Computed values

Calculations on lanthanum palladium zinc germanide (LaPdZn4Ge2) in P4/mmm, no. 123 with r²SCAN yield a shear modulus of elasticity of 31 GPa and an elastic modulus (E) of 83 GPa. With PBE, we obtain for BiO2 (bismuth tetroxide) in C2/c, no. 15 a shear modulus of elasticity of 39 GPa and an elastic modulus (E) of 99 GPa. Calculations on VNi4Be intermetallic in P4/nmm, no. 129 with r²SCAN yield a shear modulus of elasticity of 116 GPa and an elastic modulus (E) of 297 GPa. With r²SCAN+U, we obtain for infinite-layer CaFeO2 in P4/mmm, no. 123 a shear modulus of elasticity of 66 GPa and an elastic modulus (E) of 169 GPa.